DFT results

Within RPBE//rev-vdW-DF2, the reaction Si3H8* → SiH3SiH2* + SiH3* on Si-terminated tetragonal MoSi2(112) precovered with 14.5 F per nm² (1.24 nm² cell) (remark: the surface itself rearranges; the layer rearranges into a higher form than its reference, and a lower one may exist; an adsorbed state may be short-lived; the layer has a lower arrangement that the search missed; counts from the reactant's rearranged layer; may include a further rebuilding of the surface; no saddle, and the path may rise further) is found to have an energy of the highest point on the proposed reaction path with respect to the isolated adsorbed products of 0.94 eV.

the reaction O3* → O2* + O* on Rh(211) precovered with 5.6 Cl per nm² (1.07 nm² cell) was studied in rev-vdW-DF2 (remark: this method missed its lab check on clean surfaces' barriers; an adsorbed state may be short-lived; no saddle, as the path falls straight to the products; a reactant or product has no intact minimum), where its energy of the highest point on the proposed reaction path with respect to the isolated adsorbed products equals 1.30 eV.

the reaction Si2H6* → 2 SiH3* on Si-terminated CoSi2(111) precovered with 2.7 Me-amd per nm² (1.49 nm² cell, Me-amd: N,N'-dimethylacetamidinate) was studied in RPBE//rev-vdW-DF2 (remark: the layer has a lower arrangement that the search missed; the layer rearranges into a lower form than its reference; no saddle, and the path may rise further), where its energy of the highest point on the proposed reaction path with respect to the isolated adsorbed products equals 2.16 eV.